First-principles data

When Au6Si in P4/mmm is calculated with r2SCAN+SOC, the density of states within about 0.4 eV of the Fermi energy is 0.312 states/eV per atom.
We ran GGA-PBEsol on UCo3 in R-3m and found that its density of states within about 0.4 eV of the Fermi energy is 1.607 states/eV per atom.
When a Cu_{Au} center in Nb2Ru2Au in P4/mbm (1/6 substitution) is calculated with HSE, the density of states within about 0.4 eV of the Fermi energy is 0.447 states/eV per atom.
We ran r2SCAN+SOC on Cd substituting for Ag (site 3 of 3) in Ag6Zn6Sn in C2/m (1 in 12) (remark: doubtful: the cells may differ in a second way, such as a distortion that only some of them made, so their differences needn't come from the stated change) and found that its density of states within about 0.4 eV of the Fermi energy is 0.235 states/eV per atom.
We ran HISS on a Mn_{Ni} center in Ni3In in Pm-3m (x_Mn = 16.7%) and found that its density of states within about 0.4 eV of the Fermi energy is 0.271 states/eV per atom, its electron spin polarization in an energy window around E_F is -11.14 %, its net μ_spin per cell is 6.679 μ_B and its max. atomic spin moment m_s is 4.266 μ_B.
When a Ga_{Zn} center in HfIr2Zn in Fm-3m (1/8 substitution) is calculated with r2SCAN+SOC (remark: doubtful), the density of states within about 0.4 eV of the Fermi energy is 0.369 states/eV per atom.
When a neutral V_{Se} center in In4HgSeTe2 in P2/m (32-atom supercell) is calculated with r²SCAN, the density of states within about 0.4 eV of the Fermi energy is 0.338 states/eV per atom.
When Nb14PtSn in Cmmm is calculated with GGA-PBEsol, the density of states within about 0.4 eV of the Fermi energy is 0.976 states/eV per atom.